Simulation summary

Formula	Symmetry	Case	Method	Enthalpy of formation [eV/atom]	experiment
Ba2Pd	Pnma	-	r2SCAN meta-GGA	-0.4	-
Y2CH2	P-3m1, no. 164	-	r2SCAN meta-GGA	-0.7	-
Gd4N2S3	C2/m, no. 12	-	r2SCAN meta-GGA	-2.2	-
Ta2NbN3	P-6m2, no. 187	-	r2SCAN meta-GGA	-1.3	-
Co2AlSi2	P-3m1, no. 164	nonmagnetic calculation	r2SCAN meta-GGA	-0.5	-
Sc2TiFe3Si3	Ima2, no. 46	-	DFT (PBE)	-0.7	-
LuIrS3	Pnma, no. 62	-	r2SCAN+rVV10	-1.4	-
Tm3ScO6	R3, no. 146	-	r2SCAN meta-GGA	-3.9	-
MgCdAs4	F222, no. 22	-	r2SCAN meta-GGA	-0.3	-
LiCd2AlS4	P-3m1, no. 164	-	HSEsol	-1.0	-
KNaMo2F6	I4/mmm	-	r2SCAN+U	-2.3	-
Cs2LaBr5	Pnma, no. 62	-	HSEsol	-2.1	-
Cs2O	Pnma, no. 62	-	r2SCAN+rVV10	-1.2	Cs2O (anti-CdCl2 type, R-3m): formation enthalpy = -346 kJ/mol, or -1.2 eV/atom
CuUNS	P4/nmm, no. 129	-	r2SCAN meta-GGA	-1.2	-
GdPd6Ag	P4/mmm, no. 123	-	r2SCAN meta-GGA	-0.4	-
Zr4Co4Si7	I4/mmm, no. 139	-	r2SCAN meta-GGA	-0.8	-
Cd3C2O5(CO3)2	C2	-	r2SCAN meta-GGA	-1.4	-
CaNb3O6	P-62m, no. 189	-	r2SCAN meta-GGA	-2.9	-
Ca6Sn2Ge	P-62m, no. 189	-	r2SCAN meta-GGA	-0.7	-
HfZrO2S2	P21, no. 4	-	r2SCAN+rVV10	-2.8	-
PbHgF6	R-3, no. 148	-	r2SCAN+rVV10	-1.9	-
Rb2VMoF6	Fm-3m	-	DFT (PBE)	-2.2	-
LuIrBe	P63/mmc, no. 194	-	r2SCAN meta-GGA	-0.7	-
CaGa2Se4	Pc, no. 7	-	r2SCAN+D3	-1.1	-
KTiO2	I-42d	-	r2SCAN+U	-2.6	-
Li3Si	Cmmm, no. 65	-	DFT (PBE)	-0.2	-
TlLuTe2	R-3m	-	DFT (PBE)	-1.0	-
SiHS	P21/c, no. 14	-	r2SCAN meta-GGA	-0.4	-
PbAuI7	C2/c	-	DFT (PBE)	-0.2	-
NiS2	C2/m	-	DFT (PBE)	-0.2	NiS2 (Pa-3): formation enthalpy = -131.4 kJ/mol (298 K)
Ca3Cu3Ge4	Cmcm, no. 63	-	r2SCAN meta-GGA	-0.5	-
TbRhBi	P-62m, no. 189	-	r2SCAN meta-GGA	-0.8	-